CuPtAl$_{3}$ (P2/m), 1/1 SL | HSE06 | calculated E$_{g}$ 0.0 eV
LaYScGaC (Pmmm), 1/1 SL | HSE06 | calculated E$_{g}$ 0.0 eV
ordered Mg$_{0.5}$Cd$_{0.5}$Te$_{0.5}$Se$_{0.5}$ (P4mm), 4/4 SL | HSE06 | calculated E$_{g}$ 0.0 eV
LaPtGaN (P4/nmm) | SCAN | calculated E$_{g}$ 0.0 eV
ScTiAu$_{2}$ (P2/m), 2/2 SL | PBEsol+DMFT | calculated E$_{g}$ 0.0 eV
MnP-type IrSi | vdW-DF-cx | calculated E$_{g}$ 0.0 eV
TaIr5 (C2/m) | AM05+SOC | calculated E$_{g}$ 0.0 eV
Ca$_{2}$Cu$_{3}$Ga (R$\bar{3}$m) | OFR2 | calculated E$_{g}$ 0.0 eV
tetragonal zircon BiVO$_{4}$ | DD-RSH-CAM | calculated E$_{g}$ 4.7 eV
Ir$_{3}$Co (I4/mmm) | r²SCAN | calculated E$_{g}$ 0.0 eV
ScCoB$_{2}$ (Amm2) | PBEsol | calculated E$_{g}$ 0.0 eV
ordered SnS$_{0.25}$Se$_{0.25}$Te$_{0.5}$ (R$\bar{3}$m) | r²SCAN | calculated E$_{g}$ 0.0 eV
ordered HgSn$_{0.5}$Ge$_{0.5}$AsP (P$\bar{4}$), 2/2 SL | PBEsol | calculated E$_{g}$ 0.0 eV
TiNbNi$_{2}$Cu$_{2}$ (P$\bar{3}$m1) | PBEsol | calculated E$_{g}$ 0.0 eV
Sr2Li2BiSbTe6 (P-1), 2 + 2 superlattice | PBEsol | calculated E$_{g}$ 1.0 eV
Au$_{3}$GaSe$_{4}$ (I$\bar{4}$2m) | HSE06 | calculated E$_{g}$ 0.0 eV
ordered Zr$_{0.5}$Ti$_{0.5}$S$_{0.5}$Se$_{1.5}$ (Cm) | r²SCAN (remark: doubtful: the gap is so narrow that the bands may be crossed or inverted) | calculated E$_{g}$ 0.1 eV
SnMoO$_{4}$ (I4$_{1}$md) | r²SCAN | calculated E$_{g}$ 0.0 eV
Fe2ZnSi (P4/mmm) | r²SCAN | calculated E$_{g}$ 0.0 eV
ZrTiSi2O8 (Pmma), 2 + 2 superlattice | ωB97X | calculated E$_{g}$ 9.4 eV
BaSrNi2Zn2Ge4 (C222) | HSE06 | calculated E$_{g}$ 0.0 eV
Ag$_{2}$BiSb (Pmma), 1/1 SL | WC | calculated E$_{g}$ 0.0 eV
NaLiPbGeBr$_{3}$Cl$_{3}$ (R3), 1/1 SL | r2SCAN0 | calculated E$_{g}$ 5.1 eV
Ta$_{2}$NiIrP$_{2}$ (P2$_{1}$/m), 4/4 SL | r²SCAN | calculated E$_{g}$ 0.0 eV